HSE06 run on c-boron nitride, boron–nitrogen divacancy (v_B–v_N), charge +1, spin 1/2, about Cs symmetry, nucleus: B with 4 N at 1.52 to 1.58 Å, 1.52 Å from the atom with the most spin, mean of 2 alike (remark: in a test radical the isotropic part was over 25% off the all-electron value) finished: principal ¹¹B hyperfine value (smallest in size) = -12.4 MHz, principal ¹¹B hyperfine value (middle in size) = -21.3 MHz, principal ¹¹B hyperfine value (largest in size) = -22.0 MHz, core-polarization part of the isotropic ¹¹B hyperfine coupling = 1.66 MHz